{"formula": "wurtzite silicon carbide", "case": "[1-100] axis strained uniaxially by -1.2%", "xc": "G0W0+BSE", "RI at 589 nm (incl. excitons)": 2.715, "experiment": "unstrained SiC (2H, P63mc): refractive index 2.6686 (at 500 nm)"}
{"formula": "chalcopyrite-type CuPN2", "case": "-3.6% [001] uniaxial strain, lateral dimensions fixed", "xc": "HSE06+BSE", "RI at 589 nm (incl. excitons)": 2.430}
{"formula": "trigonal CdGeTeO6", "sg": "#149", "xc": "HSE06+BSE", "RI at 589 nm (incl. excitons)": 1.997}
{"formula": "tetragonal TlInCd2F4Cl2", "sg": "#107", "case": "at 2 gigapascals", "xc": "G0W0+BSE", "RI at 589 nm (incl. excitons)": 1.903}
{"formula": "Zn2GaAl3O8", "sg": "R-3m", "case": "+1.2% biaxial strain in the (0001) plane", "xc": "HSE06+BSE", "RI at 589 nm (incl. excitons)": 1.891}
{"formula": "β-gallium(III) nitride", "xc": "HSE06+BSE", "RI at 589 nm (incl. excitons)": 2.511, "experiment": "refractive index 2.3 (sphalerite, 298 K, average between LO phonon and gap (n infinity))"}
{"formula": "orthorhombic strontium orthostannate (Sr2SnO4)", "sg": "#64", "case": "-1% isotropic strain within the (100) plane", "xc": "HSE06+BSE", "RI at 589 nm (incl. excitons)": 2.013}
{"formula": "trigonal MgBeZn2S4", "sg": "#156", "xc": "HSE06+BSE", "RI at 589 nm (incl. excitons)": 2.377}
{"formula": "orthorhombic Cd2ZrO4", "sg": "#55", "xc": "HSE06+BSE", "RI at 589 nm (incl. excitons)": 2.293}
{"formula": "hexagonal SrHOI", "sg": "#186", "case": "at 1.5 gigapascals", "xc": "G0W0+BSE", "RI at 589 nm (incl. excitons)": 1.922}
{"formula": "cubic CdZnAl4O8", "sg": "#216", "xc": "HSE06+BSE", "RI at 589 nm (incl. excitons)": 1.901}
{"formula": "orthorhombic Sn2F3Br", "sg": "#63", "xc": "HSE06+BSE", "RI at 589 nm (incl. excitons)": 2.383}